Calculated properties

With DFT-r2SCAN, we obtain for Sn(i) diffusion in orthorhombic TiSi in Pnma (a > c > b) (remark: not checked against measurements) a diffusion barrier along [100] of 2.35 eV, a 3D migration barrier of 3.05 eV, a solution energy at the highest saddle point, relative to bulk Sn of 8.15 eV, a ΔE (true interstitial − most stable form, on a host atom's site) of 2.51 eV and a migration barrier for purely interstitial diffusion, without occupying a host lattice site of 0.63 eV.
Calculations on K migration by the vacancy mechanism in NiAl in Pm-3m (on Ni's site, paired with a vacancy of Ni) with PBEsol on r2SCAN geometries (remark: not checked against measurements; an upper bound; activation energies built on it missed their lab check) yield a 3D migration barrier of 2.73 eV and a maximum saddle-point energy of the dopant-moving jumps, with the lowest dopant–vacancy pair as zero of 0.29 eV.
Calculations on Sb(i) diffusion in tetragonal IrO2 in P42/mnm with DFT-r2SCAN (remark: not checked against measurements; a structure wasn't relaxed in its final electronic state) yield a diffusion barrier along [001] of 1.17 eV, a 3D migration barrier of 2.34 eV, a solution energy at the highest saddle point, relative to bulk Sb of 6.10 eV, a ΔE (true interstitial − most stable form, on a host atom's site) of 0.56 eV and a migration barrier for purely interstitial diffusion, without occupying a host lattice site of 0.60 eV.
With PBEsol on r2SCAN geometries, we obtain for Ga(i) diffusion in tetragonal MoSi2 in I4/mmm (remark: not checked against measurements) a barrier to migration parallel to the (001) plane of 0.43 eV and a 3D migration barrier of 2.87 eV.
With PBEsol on r2SCAN geometries, we obtain for Au migration by the interstitial mechanism in Mo2C in Pbcn (axes a < c < b) (remark: not checked against measurements) a diffusion barrier along [001] of 0.70 eV, an upper bound on the migration barrier within the (010) plane of 2.29 eV, an upper bound on the migration barrier for three-dimensional diffusion of 2.44 eV and a solution energy at the highest saddle point, relative to bulk Au of 7.58 eV.
With RPBE on r2SCAN geometries, we obtain for Sn(i) diffusion in trigonal V2N in P-31m (remark: not checked against measurements) a barrier to migration parallel to the (001) plane of 2.18 eV, an upper bound on the migration barrier for three-dimensional diffusion of 3.07 eV and a solution energy at the highest saddle point, relative to bulk Sn of 9.33 eV.
With DFT-r2SCAN, we obtain for Li migration by the vacancy mechanism in V2AlC in P63/mmc (on Al's site, paired with a vacancy of Al) (remark: not checked against measurements; activation energies built on it missed their lab check) a barrier to migration parallel to the (001) plane of 0.89 eV and a maximum saddle-point energy of the dopant-moving jumps, with the lowest dopant–vacancy pair as zero of 0.84 eV.
Calculations on Ir migration by the vacancy mechanism in NiSi2 in Fm-3m (on Ni's site, paired with a vacancy of Ni) with optB86b-vdW on r2SCAN geometries (remark: not checked against measurements; an upper bound; activation energies built on it missed their lab check) yield a 3D migration barrier of 4.04 eV and a maximum saddle-point energy of the dopant-moving jumps, with the lowest dopant–vacancy pair as zero of 2.65 eV.
Calculations on Sc migration by the vacancy mechanism in Mo in Im-3m (on Mo's site, paired with a vacancy of Mo) with optB86b-vdW on r2SCAN geometries (remark: not checked against measurements) yield a 3D migration barrier of 1.25 eV, a maximum saddle-point energy of the dopant-moving jumps, with the lowest dopant–vacancy pair as zero of 0.69 eV and an Eb(solute–vacancy), with Eb > 0 for attraction of 0.06 eV.
With DFT-PBEsol, we obtain for diffusion of the pair of substitutional In and a vacancy on Al sites along the Σ5 (310)[001] symmetric tilt grain boundary in L12 Al3Sc (remark: not checked against measurements) a migration energy barrier in the [001] direction of 1.25 eV, a migration energy barrier in the [1-30] direction of 2.22 eV, an excess migration barrier over bulk for the easiest direction of 0.20 eV and a migration barrier in the easiest direction minus the bulk's, plus the segregation energy of -1.12 eV.
Calculations on Ti(i) diffusion in hexagonal NbB2 in P6/mmm with DFT-r2SCAN (remark: not checked against measurements; the ideal crystal is unstable in this method) yield a barrier to migration parallel to the (001) plane of 1.15 eV, a 3D migration barrier of 1.47 eV, a solution energy at the highest saddle point, relative to bulk Ti of 10.46 eV, a ΔE (true interstitial − most stable form, on a host atom's site) of 0.57 eV and a migration barrier for purely interstitial diffusion, without occupying a host lattice site of 0.62 eV.
With RPBE on r2SCAN geometries, we obtain for Na migration by the vacancy mechanism in TiC in Fm-3m (on Ti's site, paired with a vacancy of Ti) (remark: not checked against measurements; a lower path may be missing; activation energies built on it missed their lab check) a 3D migration barrier of 4.19 eV and a maximum saddle-point energy of the dopant-moving jumps, with the lowest dopant–vacancy pair as zero of 4.19 eV.